{"formula": "ScInAl2O6", "sg": "R3", "xc": "SevenNet-0 (machine-learned potential)", "elastic stiffness coefficient c44 [GPa]": 80.58, "νH": 0.284, "polycrystalline P-wave velocity [km/s]": 7.573, "aggregate shear-wave velocity VS [km/s]": 4.161, "Debye temperature from elastic constants [K]": 634.4}
{"formula": "Ba2Zr2Ge3O12", "sg": "R-3", "xc": "rigid-ion Morse (force field)", "elastic stiffness coefficient c44 [GPa]": 65.02, "νH": 0.339, "polycrystalline P-wave velocity [km/s]": 6.115, "aggregate shear-wave velocity VS [km/s]": 3.020, "Debye temperature from elastic constants [K]": 434.4}
{"formula": "NiRh2", "sg": "No. 139", "xc": "MACE-MPA-0 (machine-learned potential)", "elastic stiffness coefficient c44 [GPa]": 143.5, "νH": 0.300, "polycrystalline P-wave velocity [km/s]": 5.951, "aggregate shear-wave velocity VS [km/s]": 3.181, "Debye temperature from elastic constants [K]": 446.8}
{"formula": "In3Ga2AlSb6", "sg": "No. 156", "case": "P3m1 ordering, 25% unlike pairs", "xc": "MACE-MPA-0 (machine-learned potential)", "elastic stiffness coefficient c44 [GPa]": 17.70, "max. Γ phonon freq. (computed cell) [1/cm]": 282.9, "energy relative to the P3m1 ordering with 0% unlike pairs [meV/atom]": -0.871}
{"formula": "ordered W0.4Mo0.6N", "sg": "No. 187", "xc": "PET-MAD-S 1.6 (machine-learned potential)", "elastic stiffness coefficient c44 [GPa]": 70.10, "νH": 0.336, "polycrystalline P-wave velocity [km/s]": 6.102, "aggregate shear-wave velocity VS [km/s]": 3.032, "Debye temperature from elastic constants [K]": 468.4}
{"formula": "ZrMoCN", "sg": "No. 160", "xc": "PET-MAD-S 1.6 (machine-learned potential)", "elastic stiffness coefficient c44 [GPa]": 145.6, "νH": 0.302, "polycrystalline P-wave velocity [km/s]": 7.373, "aggregate shear-wave velocity VS [km/s]": 3.927, "Debye temperature from elastic constants [K]": 581.6}
{"formula": "TaNbMoP3", "sg": "No. 156", "xc": "PET-MAD-S 1.6 (machine-learned potential)", "elastic stiffness coefficient c44 [GPa]": 153.0}
{"formula": "BaPd2PSb", "sg": "P4mm", "xc": "PET-MAD-S 1.6 (machine-learned potential)", "elastic stiffness coefficient c44 [GPa]": 24.34}
{"formula": "Nb4CS3", "sg": "No. 156", "xc": "PET-MAD-S 1.6 (machine-learned potential)", "elastic stiffness coefficient c44 [GPa]": 116.7, "νH": 0.286, "polycrystalline P-wave velocity [km/s]": 6.672, "aggregate shear-wave velocity VS [km/s]": 3.655, "Debye temperature from elastic constants [K]": 494.2}
{"formula": "TaAs", "sg": "No. 109", "xc": "PBE", "elastic stiffness coefficient c44 [GPa]": 91.08, "νH": 0.273, "polycrystalline P-wave velocity [km/s]": 5.006, "aggregate shear-wave velocity VS [km/s]": 2.797, "Debye temperature from elastic constants [K]": 356.2}
{"formula": "SnGe", "sg": "P63mc", "xc": "LDA", "elastic stiffness coefficient c44 [GPa]": 29.10, "νH": 0.235, "empirical Vickers hardness estimate [GPa]": 5.415, "polycrystalline P-wave velocity [km/s]": 4.215, "aggregate shear-wave velocity VS [km/s]": 2.479, "Debye temperature from elastic constants [K]": 271.9}
{"formula": "TiCoNi3Si10", "sg": "No. 160", "xc": "PET-OMat-S (machine-learned potential)", "elastic stiffness coefficient c44 [GPa]": 63.32, "νH": 0.327, "polycrystalline P-wave velocity [km/s]": 6.818, "aggregate shear-wave velocity VS [km/s]": 3.456, "Debye temperature from elastic constants [K]": 480.2}
{"formula": "CuZnO2", "sg": "R3m", "xc": "MACE-MPA-0 (machine-learned potential)", "elastic stiffness coefficient c44 [GPa]": 17.52, "νH": 0.409, "polycrystalline P-wave velocity [km/s]": 5.216, "aggregate shear-wave velocity VS [km/s]": 2.044, "Debye temperature from elastic constants [K]": 300.3}
{"formula": "CSi5N8", "sg": "No. 166", "xc": "MACE-MPA-0 (machine-learned potential)", "elastic stiffness coefficient c44 [GPa]": 137.8, "νH": 0.262, "empirical Vickers hardness estimate [GPa]": 25.14, "polycrystalline P-wave velocity [km/s]": 11.67, "aggregate shear-wave velocity VS [km/s]": 6.622, "Debye temperature from elastic constants [K]": 1084}
{"formula": "Ge3C", "sg": "No. 164", "xc": "GFN1-xTB (tight binding)", "elastic stiffness coefficient c44 [GPa]": 35.26}
{"formula": "NiCoS2", "sg": "P-3m1", "xc": "MACE-MPA-0 (machine-learned potential)", "elastic stiffness coefficient c44 [GPa]": 7.89, "νH": 0.433, "polycrystalline P-wave velocity [km/s]": 4.863, "aggregate shear-wave velocity VS [km/s]": 1.676, "Debye temperature from elastic constants [K]": 240.8}